When Mg3Pt2Al in Fd-3m is calculated with r2SCAN, the lattice vibrational free energy at 50 K is 36 meV/atom, the lattice vibrational free energy at 100 K is 32 meV/atom, the lattice vibrational free energy at 200 K is 15 meV/atom, the lattice vibrational free energy at 298 K is -12 meV/atom, the lattice vibrational free energy at 600 K is -137 meV/atom and the lattice vibrational free energy at 1000 K is -363 meV/atom. We ran r2SCAN on silver thioaluminate (AgAlS2) in P3m1 and found that its optical dielectric constant is 6.81, its vibrational part of the static dielectric constant is 18.3, its refractive index is 2.61, its birefringence Δn is 0.193, its sub-gap reflectivity R is 0.199 and its electronic polarizability is 11.6 Å³ per formula unit. When AgAlS2 (chalcopyrite, I-42d) is measured, the refractive index is 2.3. When Cs4CdNi3F12 in R-3m is calculated with r2SCAN+U, the lattice vibrational free energy at 50 K is 38 meV/atom, the lattice vibrational free energy at 100 K is 35 meV/atom, the lattice vibrational free energy at 200 K is 17 meV/atom, the lattice vibrational free energy at 298 K is -10 meV/atom, the lattice vibrational free energy at 600 K is -135 meV/atom and the lattice vibrational free energy at 1000 K is -360 meV/atom. We ran r2SCAN+U on RbFe(SO4)2 in P-3 (remark: without LO-TO splitting) and found that its highest optical phonon frequency at Γ is 1273 cm⁻¹.